Calculated properties

r²SCAN gives Mg3InGa7 in Cmcm a nearest-neighbour Ga–Ga distance of 2.51 Å, a shortest In–Ga distance of 2.76 Å, a shortest Mg–In distance of 2.84 Å and a shortest Mg–Ga distance of 2.91 Å. r2SCAN+U predicts that Np3CaCs4O12 in Im-3m has a shortest Np–O distance of 1.93 Å, a shortest Ca–O distance of 2.46 Å and a shortest Cs–O distance of 3.10 Å. r²SCAN predicts that ZnAgCu2 in Pmmn has a shortest Cu–Zn distance of 2.56 Å and a shortest Ag–Zn distance of 2.66 Å. r2SCAN+rVV10 gives UNa2Sb2S6 in C2/m a shortest U–S distance of 2.67 Å, a shortest Sb–S distance of 2.68 Å and a shortest Na–S distance of 2.88 Å. r²SCAN gives NiFeSc2C in P4/mmm a shortest Fe–C distance of 1.80 Å, a shortest Sc–C distance of 2.26 Å and a shortest Sc–Ni distance of 2.89 Å. r²SCAN predicts that Mn4MoHf in F-43m has a nearest-neighbour Mn–Mn distance of 2.50 Å, a shortest Hf–Mn distance of 2.94 Å and a shortest Mo–Mn distance of 2.94 Å. r²SCAN predicts that Ti5Sb3S in P63/mcm has a shortest Ti–S distance of 2.44 Å and a shortest Ti–Sb distance of 2.80 Å. r²SCAN gives SnPd3Sr3 in Cmcm a shortest Pd–Sn distance of 2.73 Å, a nearest-neighbour Pd–Pd distance of 2.75 Å and a shortest Sr–Pd distance of 3.16 Å. r²SCAN predicts that Ni16Zr3Tb5As12 in P-62m has a shortest Ni–As distance of 2.26 Å, a shortest Zr–As distance of 2.65 Å and a shortest Tb–As distance of 2.94 Å. r²SCAN predicts that Ir3RuY2Ge4 in P-4m2 has a shortest Ir–Ge distance of 2.42 Å, a shortest Ru–Ge distance of 2.46 Å and a shortest Y–Ge distance of 3.24 Å. r2SCAN+U gives Li6Co2O7 in P-1 a shortest Co–O distance of 1.81 Å and a shortest Li–O distance of 1.90 Å. r2SCAN+rVV10 gives GeSeS in P21/c a shortest Ge–S distance of 2.22 Å and a shortest Ge–Se distance of 2.37 Å.